PET-MAD-S 1.6 (machine-learned potential) predicts that La₃SbBiAs in C2/c (at 1.5 GPa) (remark: without LO-TO splitting) has a maximum zone-center phonon frequency (no LO-TO splitting) of 145 cm-1.